1. Ir$_5$Sc$_2$B$_4$ (space group Fmmm), neutral missing B atom (VB), 33-site supercell: HSEsol mean density of states in a window of roughly ±0.4 eV centred on E$_F$ 0.181 states/eV per atom
2. SrPdCuAsSb (space group Cmme), Ge substituting for As, 1 in 6: PBEsol mean density of states in a window of roughly ±0.4 eV centred on E$_F$ 0.407 states/eV per atom
3. VLaO$_3$ (space group R$\bar{3}$c), neutral vanadium on the La site, 30-site supercell: vdW-DF-cx (remark: not the ground state) mean density of states in a window of roughly ±0.4 eV centred on E$_F$ 0.495 states/eV per atom, spin polarisation in the vicinity of the Fermi level 90.31 %, total spin moment per cell 13.95 μ_B, maximum atom-resolved spin moment 2.358 μ_B
4. LaSr$_2$F$_8$ (space group Immm): r²SCAN mean density of states in a window of roughly ±0.4 eV centred on E$_F$ 0.459 states/eV per atom